DFT results

At the DFT (PBEsol) level, TiMnPt<sub>2</sub> (space group P4/mmm) shows an enthalpy of formation of -0.73 eV per atom.
According to DFT (PBEsol), BaSrHgP2 (space group Cmc21) has an enthalpy of formation of -0.90 eV per atom.